C3La2MoW in #8, (0 1 0) surface, slab thickness = 3.4 Å | PBEsol | D(E) averaged from about 0.2 eV below to about 0.2 eV above E_F 0.742 states/eV per atom